When Ga2NiSc5 in #55 is calculated with r2SCAN meta-GGA, the average Bader volume of Sc is 13.0 Å³, the average Bader volume of Ni is 29.7 Å³ and the average Bader volume of Ga is 31.3 Å³. We ran r2SCAN meta-GGA on Co2KSe3 in #11 and found that its 3p orbital population per K atom (occupied states) is 6.0, its barycentre of the filled part of the K 3p band referenced to the valence band edge Ev is -14.44 eV, its 3d orbital population per Co atom (occupied states) is 7.6, its barycentre of the filled part of the Co 3d band referenced to the valence band edge Ev is -2.15 eV, its 4p orbital population per Se atom (occupied states) is 4.7 and its barycentre of the filled part of the Se 4p band referenced to the valence band edge Ev is -3.25 eV. When Cu5Ge2Te7 in #5 is calculated with r2SCAN+rVV10, the maximum ρλ over the transport axes is 52.4 ×10⁻¹⁶ Ω m². We ran r2SCAN meta-GGA on Fe5Sb2 in #72 and found that its D(EF) with spin-orbit interaction is 0.48 per eV per atom.